DFT results

We ran LDA on MgY2Pd3 in P4/mmm and found that its V/N is 18.5 Å³/atom.

We ran PBEsol on CoNiP in P4/nmm (biaxial ε∥ = -1.5%, (100) plane) and found that its V/N is 10.4 Å³/atom.

We ran GFN1-xTB (tight binding) on Ge2Si11C in Imm2 (at a pressure of 3 GPa) and found that its V/N is 19.8 Å³/atom.

We ran HSE06 on YGe3 in Cmcm and found that its V/N is 20.5 Å³/atom.